Within DFT-PBE, D03 Ta3W is found to have a bulk modulus of 222 GPa.